Computed values

Formula	System	Functional	Remark	Result
bare Ta(110) surface	ordered monolayer of the alkyne C12H5F17 (R-C≡CH → RCC* + ½ H2, R = 1H,1H,2H,2H-perfluorodecyl), Γ = 2.61 molecules nm⁻², 1/cell	optB88-vdW on rev-vdW-DF2 geometries	this kind of calculation missed its lab check; such changes were mostly too negative; noisy by about 0.05 eV	Φ_coated − Φ_uncoated -0.05 eV
bare Co(0001) surface	ordered monolayer of the amine C10H6F17N (R-NH2 → RNH2*, R = 1H,1H,2H,2H-perfluorodecyl), Γ = 3.81 molecules nm⁻², 2/cell	r2SCAN+rVV10 on rev-vdW-DF2 geometries	this kind of calculation missed its lab check; such changes were mostly too negative	Φ_coated − Φ_uncoated -1.65 eV
unpassivated (110) face of rutile-structured TiO2	ordered monolayer of the sulfonic acid C8H18O3S (R-SO3H → RSO3* + H*, R = octyl, H* on a surface anion), Γ = 3.49 molecules nm⁻², 2/cell	rev-vdW-DF2	this kind of calculation missed its lab check; sensitive to the slab's thickness; such changes were mostly too negative	work function change upon coating (vacuum level shift, no band bending) -0.59 eV
pristine (001) facet of monoclinic-phase ZrO2	ordered monolayer of the phosphonic acid C4H11O3P (R-PO(OH)2 → RPO3H* + H*, R = butyl, H* on a surface anion), Γ = 3.73 molecules nm⁻², 1/cell	r2SCAN+rVV10 on rev-vdW-DF2 geometries	this kind of calculation missed its lab check; such changes were mostly too negative; the surface may rebuild to a lower form	work function change upon coating (vacuum level shift, no band bending) -1.27 eV
unpassivated (10-10) face of wurtzite ZnO	ordered monolayer of the sulfonic acid C6H6O3S (R-SO3H → RSO3* + H*, R = phenyl, H* on a surface anion), Γ = 2.98 molecules nm⁻², 1/cell	r2SCAN+rVV10 on rev-vdW-DF2 geometries	this kind of calculation missed its lab check; such changes were mostly too negative	work function change upon coating (vacuum level shift, no band bending) -0.68 eV
bare Ti(0001) surface	ordered monolayer of the thiol C10H5F17S (R-SH → RS* + ½ H2, R = 1H,1H,2H,2H-perfluorodecyl), Γ = 3.37 molecules nm⁻², 1/cell	r2SCAN+rVV10 on rev-vdW-DF2 geometries	this kind of calculation missed its lab check; r2SCAN+rVV10's magnetism here may be an artefact; such changes were mostly too negative; without spin, though the layer may be magnetic	Φ_coated − Φ_uncoated -1.73 eV
bare Al(111) surface	ordered monolayer of the carboxylic acid C9H18O2 (R-COOH → RCOO* + ½ H2, R = octyl), Γ = 4.15 molecules nm⁻², 2/cell	rev-vdW-DF2	this kind of calculation missed its lab check; such changes were mostly too negative; a thicker slab binds a little more weakly	Φ_coated − Φ_uncoated -1.65 eV
unpassivated (110) face of rutile-structured GeO2	ordered monolayer of the carboxylic acid C7H6O2 (R-COOH → RCOO* + H*, R = phenyl, H* on a surface anion), Γ = 4.2 molecules nm⁻², 3/cell	r2SCAN+rVV10 on rev-vdW-DF2 geometries	this kind of calculation missed its lab check; sensitive to the slab's thickness; such changes were mostly too negative	work function change upon coating (vacuum level shift, no band bending) -2.89 eV
bare tetragonal SrTiO3(001), SrO-ended	ordered monolayer of the carboxylic acid C11H5F17O2 (R-COOH → RCOO* + H*, R = 1H,1H,2H,2H-perfluorodecyl, H* on a surface anion), Γ = 1.65 molecules nm⁻², 1/cell	r2SCAN+rVV10 on rev-vdW-DF2 geometries	this kind of calculation missed its lab check; such changes were mostly too negative	work function change upon coating (vacuum level shift, no band bending) 1.36 eV
clean (10-10) facet of GaN	ordered monolayer of the alcohol C8H18O (R-OH → RO* + H*, R = octyl, H* on a surface anion), Γ = 2.43 molecules nm⁻², 2/cell	r2SCAN+rVV10 on rev-vdW-DF2 geometries	this kind of calculation missed its lab check; such changes were mostly too negative	work function change upon coating (vacuum level shift, no band bending) -0.24 eV
bare Nb(110)	ordered monolayer of the amine C8H19N (R-NH2 → RNH2*, R = octyl), 3.72 molecules per nm², 2 per cell	BEEF-vdW on rev-vdW-DF2 geometries	this kind of calculation missed its lab check; such changes were mostly too negative	Φ_coated − Φ_uncoated -2.31 eV
clean (100) facet of TiN	ordered monolayer of the phosphonic acid C6H6F9O3P (R-PO(OH)2 → RPO3H* + ½ H2, R = 1H,1H,2H,2H-perfluorohexyl), Γ = 2.8 molecules nm⁻², 1/cell	optB88-vdW on rev-vdW-DF2 geometries	this kind of calculation missed its lab check; such changes were mostly too negative; noisy by about 0.05 eV	Φ_coated − Φ_uncoated 0.54 eV